| crystal | space group | case | theory | remark | result | measured |
|---|---|---|---|---|---|---|
| lithium superoxide (LiO2) | Pbca, no. 61 | - | HSE12s | - | calculated minimum direct band gap 2.099 eV | - |
| Ca5S4Se(010) slab | C2/m, no. 12 | slab thickness = 4.0 Å | PBEsol+D3 | doubtful: it includes the strain energy of another functional's geometry | E_surf 1.01 J/m2 | - |
| PdK2S2(010) slab | Cmc21, no. 36 | slab thickness = 5.7 Å | GGA-PBEsol | - | conduction band minimum below the vacuum level 1.83 eV | - |
| V3Se4 | C2/m | (010) surface, 5.0 Å film | HSE06 hybrid DFT | not the ground state | net magnetic moment μ 0.33 μB per atom | - |
| MnTlAsI6(11-20) slab | P312, no. 149 | slab thickness = 7.3 Å | PBEsol+DMFT | - | largest long-lived d-shell local moment in the paramagnetic state 4.831 μ_B; largest unscreened (instantaneous) d-shell local moment 4.848 μ_B | - |
| ilmenite zinc tin trioxide(0001) slab | - | slab thickness = 9.4 Å | rigid-ion Morse (force field) | - | E_surf 0.88 J/m2 | - |
| Hg2Be2STe3 | Pmm2, no. 25 | S_Te⁰ center (next to 2 Be), supercell size: 32 atoms, reference: pure elements | MACE-MPA-0 (machine-learned potential) | - | defect formation enthalpy ΔH_f -0.39 eV | - |
| In14Ni3Pd3 | R3m, no. 160 | Pt_Ni center, 1 of 6 replaced | r2SCAN+rVV10 | - | substitution energy E_sub -1.13 eV | - |
| MgTiO3 | P-1 | - | GGA-PBEsol | - | m_h* (harmonic average over directions) 2.833 m₀; modulus of rigidity (Hill average) 31.93 GPa; Young's modulus (Voigt–Reuss–Hill average) 83.49 GPa; ν (Hill average) 0.308; polycrystalline longitudinal sound velocity 6.400 km/s | MgTiO3 (ilmenite structure, R-3): longitudinal speed of sound 8.38 km/s (polycrystal) |
| TiAl3-type InPd3 | I4/mmm, no. 139 | indium-site vanadium, 1 of 8 replaced | GGA-PBEsol | - | substitution energy E_sub 1.16 eV | - |
| Ag2CuO | C2/m, no. 12 | - | MACE-MPA-0 (machine-learned potential) | - | mean atomic volume 14.1 Å^3/atom | - |
| Rh6BaGe4 | P-6m2, no. 187 | Ba_Rh⁰ center (5-fold site), cell size N_atoms = 33 | r2SCAN+SOC | - | mean density of states in a window of roughly ±0.4 eV centred on E_F 0.420 states/eV per atom | - |